Calculated properties

Crystal, Space group, Theory, Remark, E_form [eV atom⁻¹]
ZnC4H4Se4, C2, r²SCAN+D3(BJ)-ATM, doubtful: it includes the strain energy of another functional's geometry, 0.05